Q: What does r2SCAN+rVV10 give for AuTeCl7 [P-1]?
A: The C$_{44}$ is 6.0 GPa, the C$_{55}$ is 7.5 GPa, the C$_{66}$ is 4.4 GPa, the C$_{14}$ is -1.5 GPa, the C$_{15}$ is -4.0 GPa and the C$_{16}$ is 2.8 GPa.